Simulation summary

Compound, Space group, System, Theory, Remark, Result
HfN, Fm-3m, "point defect Rh_{Hf}, rich limits from the elemental reference phases or the onset of spontaneous vacancy formation, neglecting secondary compound phases", optB86b-vdW on r²SCAN geometries, not checked against measurements, "solution energy (Hf-rich, Rh from bulk Rh) 3.59 eV; solution energy (N-rich, Rh from bulk Rh) 1.93 eV"
decomposition of surface-bound SiH(CH3)3 to surface-bound Si(CH3)3 and H on Ru(0001) with 11.8 coadsorbed F atoms per nm², -, simulation cell of 1.02 nm² in the surface plane, harmonic transition-state theory on optB88-vdW//rev-vdW-DF2, "the same calculation in rev-vdW-DF2 missed its lab check on clean surfaces' barriers; the barrier may be too high, as the path starts above the reactants' lowest state; may be too fast, as any rise to the separated fragments isn't counted", log10 of the forward rate constant in s⁻¹ (200 °C) 0.8; log10 of the forward rate constant in s⁻¹ (300 °C) 2.9; log10 of the forward rate constant in s⁻¹ (400 °C) 4.4